Computed values

crystal  space group  case  functional  remark  result
BaCuO<sub>4</sub>(100) surface  P-1, #2  O termination above O and O, from the bulk band edges  HSE06  -  ionization potential 6.11 eV
polar orthorhombic HfO<sub>2</sub>  -  Mg diffusing interstitially, doubly positive  RPA+ on HSE06's orbitals  this method missed its lab check  migration barrier (along [0 0 1]) 2.31 eV